## beta-magnesium molybdate, point defect Cr_Mg (site 1 of 2), 1 in 4
r²SCAN results
lattice constant a: 10.30 Å
lattice constant b: 9.313 Å
lattice constant c: 7.024 Å
mean distance from the doped site to its 6 nearest neighbours: 2.084 Å
change in volume per atom: 0.077 %

## LiSr2Fe2N3 [C2/c], neutral Fe-on-Sr antisite, 32-atom cell, from the pure elements
PBEsol results
formation energy: 3.8 eV

## MnCo3Ga2 [P-3m1], neutral Co-on-Ga antisite (site 1 of 3), 36-atom cell, from the pure elements
r²SCAN results
formation energy: 0.4 eV

## L12 Pt3Cr [Pm-3m, #221], point defect Ge_Pt, 16.7% Ge
PBEsol results
density of states within about 0.4 eV of the Fermi level: 0.803 states/eV per atom
spin polarisation near the Fermi level: 44.11 %
net spin moment of the cell: 6.512 μB
largest spin moment on one atom: 2.994 μB

## Rh5V [Amm2, #38]
r²SCAN+rVV10 results
density of states within about 0.4 eV of the Fermi level: 1.083 states/eV per atom

## GaInB2N4 [I-42m, #121], neutral point defect Ga_B, 72-atom cell, from the pure elements
r²SCAN results
remark: doubtful: the cell isn't fully relaxed
formation energy: -0.5 eV

## cristobalite-type germanium(IV) oxide [P41212, #92], neutral point defect V_O, 24-atom cell, Ge-rich
PET-OMat-S (machine-learned potential) results
formation energy: 0.6 eV

## PtNi7Si4 [I-42m, #121]
HSEsol results
volume: 12 Å³/atom

## Cr4Mo [I4/m, #87], (100) surface plane, 9.7 Å film
MACE-MPA-0 (machine-learned potential) results
surface energy: 3.0 J/m2

## Tl2ReCl2Br4 [C2/m]
HSE06 results
remark: not the ground state
largest spin moment on one atom: 2.101 μB

## In2AgCa3 [P4/mmm, #123], (110) surface plane, 7.8 Å film
r²SCAN results
remark: doubtful
density of states within about 0.2 eV of the Fermi level: 0.559 states/eV per atom

## BeSrAsH [P3m1, #156], neutral point defect H_i, 36-atom cell
r²SCAN results
largest shift of a host atom: 0.133 Å

## Cs3AuO [P63/mmc]
SevenNet-l3i5+D3(BJ) (machine-learned potential) results
formation energy: -0.7 eV/atom

## GaCoRuZr [F-43m, #216]
PET-OMat-S (machine-learned potential) results
formation energy: -0.5 eV/atom

## Ru6Ta5Zr [P2/m, #10], (001) surface plane, 20.4 Å film
HISS results
work function: 5.0 eV

## strontium orthogermanate (Sr2GeO4) [I4/mmm, #139]
LDA results
remark: doubtful
hole mass (harmonic mean over directions): 1.278 m_e

## In6NP4As [R3, #146], point defect S_P (site 2 of 2), 1 in 8
SOGGA11 results
remark: doubtful: it includes the strain energy of another functional's geometry
substitution energy: 0.1 eV

## CuCsS [Cmcm, #63], point defect Se_S, 1 in 12
r²SCAN results
substitution energy: 0.2 eV

## AgBSe2 [I-42d, #122], (110) surface plane, 6.0 Å film
vdW-DF-C09 results
remark: doubtful: it includes the strain energy of another functional's geometry
surface energy: 0.5 J/m2

## AuSrAs [P-6m2, #187], (11-20) surface plane, 6.7 Å film
PBEsol results
work function: 3.9 eV

## MnMg2I6 [P-31m, #162]
PBEsol results
largest spin moment on one atom: 4.321 μB

## MgAl2O4 spinel [Fd-3m], P substituting for O, 1 in 32
r²SCAN results
net spin moment of the cell: 1 μB
largest spin moment on one atom: 0.423 μB

## Ir2Mn3CrTi6 [Amm2, #38]
PBEsol results
formation energy: -0.5 eV/atom

## Ga2In3Mg4 [C2/m, #12]
r²SCAN results
shortest distance between two atoms: 2.739 Å

## TaBSe [R-3m, #166]
LDA results
density of states within about 0.2 eV of the Fermi level: 0.204 states/eV per atom

## AlCrTi4N2 [P-6m2, #187], (11-20) surface plane, 5.9 Å film
PBEsol+DMFT results
largest lasting moment of a d shell in the paramagnet: 4.289 μB
largest instantaneous moment of a d shell: 4.393 μB

## Pd2AgZn6 [P-62m], (10-10) surface, 19.2 Å film
r²SCAN+SOC results
work function: 4.7 eV

## Rh5Sc6Ge [Immm, #71], (001) surface plane, 20.5 Å film
PBEsol results
density of states within about 0.2 eV of the Fermi level: 0.577 states/eV per atom

## Zn3IrNi2La3 [P-6, #174]
PBEsol+DMFT results
largest lasting moment of a d shell in the paramagnet: 0.048 μB
largest instantaneous moment of a d shell: 0.984 μB
mass enhancement of the quasiparticles: 1.075

## Mg3Zn2In, (110) film, about 9 Å thick (on the ordered crystal's own axes), with Ca for the outermost Mg
HSE06 results
calculated band gap: 0.0 eV

## IrWHf2O8 [Cmmm, #65], neutral point defect V_Hf, 24-atom cell, from the pure elements
GAM results
formation energy: 6.5 eV

## CuIrRu, (101) film, about 10 Å thick, with Ag for the outermost Cu
v2-sregTM results
density of states within about 0.2 eV of the Fermi level: 0.961 states/eV per atom